Calculated properties

fluorine incorporated in place of oxygen in an amorphous In-Ga-O network (In-to-Ga ratio of 3 to 1), charge +1, as a fluoride ion, with F bonded to Ga at 1.85 Å, In at 2.36 Å, In at 2.63 Å
functional: r2SCAN
remark: a learned potential made the glass
largest harmonic vibrational wavenumber with only the defect atoms free to move: 471 cm-1
q_Bader of that F: -0.80 e

N_O in low-density a-InGaZnO4 (5.53 g/cm³), charge -1, as a nitride ion, with N bonded to Zn at 1.81 Å, Ga at 1.89 Å, In at 2.12 Å, In at 2.30 Å
functional: r2SCAN
remark: a learned potential made the glass
largest harmonic vibrational wavenumber with only the defect atoms free to move: 798 cm-1
q_Bader of that N: -1.54 e

interstitial chlorine in amorphous Ga2O3, charge -1, as a chloride ion, with Cl bonded to Ga at 2.20 Å
functional: r2SCAN
remark: a learned potential made the glass
largest harmonic vibrational wavenumber with only the defect atoms free to move: 333 cm-1
q_Bader of that Cl: -0.65 e

a-In-Zn-O (In:Zn = 1:5) containing an Cl_i defect, charge -1, as a chloride ion, with Cl bonded to Zn at 2.35 Å, Zn at 2.52 Å, Zn at 2.61 Å
functional: r2SCAN
remark: a learned potential made the glass
largest harmonic vibrational wavenumber with only the defect atoms free to move: 254 cm-1
q_Bader of that Cl: -0.69 e

single Cl-for-O substitution in an amorphous oxide with cation composition In:Ga:Zn = 1:1:2, charge -1, as a chloride ion, with two electrons trapped near it, with Cl bonded to Zn at 2.37 Å, Zn at 2.42 Å, Zn at 2.85 Å
functional: r2SCAN
remark: a learned potential made the glass; in a larger cell the conduction band may take its electrons
largest harmonic vibrational wavenumber with only the defect atoms free to move: 231 cm-1
q_Bader of that Cl: -0.68 e

water interstitial (H2O or 2 OH) in amorphous In-Ga-Zn oxide of atomic ratio In:Ga:Zn = 10:1:1, charge 0, as two hydroxyls, with O bonded to In at 2.15 Å, In at 2.17 Å, and O bonded to In at 2.22 Å, In at 2.23 Å, In at 2.25 Å
functional: r2SCAN
remark: a learned potential made the glass
largest harmonic vibrational wavenumber with only the defect atoms free to move: 3290 cm-1
average partial charge of that oxygen from Bader analysis: -1.32 e

nitrogen incorporated in place of oxygen in an amorphous In-Ga-O network (In-to-Ga ratio of 2 to 1), charge -1, as a nitride ion, with N bonded to Ga at 1.88 Å, Ga at 1.89 Å, In at 2.06 Å, In at 2.13 Å
functional: r2SCAN
remark: a learned potential made the glass
largest harmonic vibrational wavenumber with only the defect atoms free to move: 732 cm-1
q_Bader of that N: -1.60 e

fluorine incorporated in place of oxygen in an amorphous Ga-Zn-O network (Ga-to-Zn ratio of 2 to 1), charge -1, as a fluoride ion, with two electrons trapped near it, with F bonded to Zn at 2.09 Å, Zn at 2.17 Å, Ga at 2.17 Å
functional: r2SCAN
remark: a learned potential made the glass
largest harmonic vibrational wavenumber with only the defect atoms free to move: 324 cm-1
q_Bader of that F: -0.83 e

chlorine incorporated in place of oxygen in an amorphous In-Zn-O network (In-to-Zn ratio of 1 to 1), charge +1, as a chloride ion, with Cl bonded to Zn at 2.32 Å, In at 2.67 Å, In at 2.87 Å, In at 2.95 Å
functional: r2SCAN
remark: a learned potential made the glass
largest harmonic vibrational wavenumber with only the defect atoms free to move: 248 cm-1
q_Bader of that Cl: -0.67 e

N on O's site in amorphous In-Ga-Zn oxide (In:Ga:Zn = 4:1:1), charge -1, as a nitride ion, with N bonded to In at 2.07 Å, In at 2.09 Å, In at 2.11 Å
functional: r2SCAN
remark: a learned potential made the glass; in a larger cell the conduction band may take its electrons
largest harmonic vibrational wavenumber with only the defect atoms free to move: 696 cm-1
q_Bader of that N: -1.51 e

interstitial F in amorphous In-Ga oxide (In:Ga = 1:1), charge -1, as a fluoride ion, with F bonded to In at 2.16 Å, In at 2.18 Å
functional: r2SCAN
remark: a learned potential made the glass
largest harmonic vibrational wavenumber with only the defect atoms free to move: 434 cm-1
q_Bader of that F: -0.80 e

water interstitial (H2O or 2 OH) in amorphous In-Ga-Zn oxide of atomic ratio In:Ga:Zn = 1:3:2, charge 0, as two hydroxyls, with O bonded to Ga at 1.89 Å, Zn at 2.00 Å, Zn at 2.28 Å, and O bonded to Ga at 1.94 Å, Zn at 1.99 Å
functional: r2SCAN
remark: a learned potential made the glass
largest harmonic vibrational wavenumber with only the defect atoms free to move: 3687 cm-1
average partial charge of that oxygen from Bader analysis: -1.29 e